Simulation summary

We ran r²SCAN on Ag2Zn5Ga5 (#12) and found that its nearest neighbours (Ag–Zn) is 2.65 Å, its nearest neighbours (Zn–Ga) is 2.65 Å, its nearest neighbours (Zn–Zn) is 2.65 Å and its nearest neighbours (Ag–Ga) is 2.66 Å.